1. a-Si29.9B4.4Al2.6O48.6N14.5: r2SCAN+rVV10 (remark: a learned potential made the glass) mass density 2.416 g cm⁻³, modulus of elasticity in tension 101 GPa, mean coordination of the cations 3.86, avg. bond length 1.639 Å, ΔE_form -2.41 eV atom⁻¹